Ca4AgInN2 (Amm2); DFT-r2SCAN; bulk modulus 49 GPa
Mn<sub>2</sub>FeWO<sub>6</sub> (P1); r2SCAN+U; bulk modulus 149 GPa
RhGa<sub>4</sub>Al (I4/mcm); DFT-r2SCAN; bulk modulus 102 GPa
Ge<sub>2</sub>P<sub>2</sub>S<sub>6</sub> (P2<sub>1</sub>/c); DFT-r2SCAN; bulk modulus 20 GPa